DFT-r2SCAN gives a Ga atom (with a share of the trapped electrons; neighbours O at 1.90, 1.91 and 2.06 Å; nearest metal Zn at 2.42 Å; 3.3 Å from the defect) at interstitial H (charge -1; as a hydroxyl; nearest metals Ga at 2.5 Å, Ga at 2.7 Å, In at 2.7 Å, Ga at 3.3 Å and Zn at 3.3 Å) in a-InGaZnO4 at a low density of 5.24 g/cm³ (remark: a learned potential made the glass; metals trap two of the electrons, and in HSE06 such forms are almost never as stable as charge +1; includes a lasting rearrangement of the glass) a number of s electrons gained within the atom's sphere on introducing the defect of 0.14.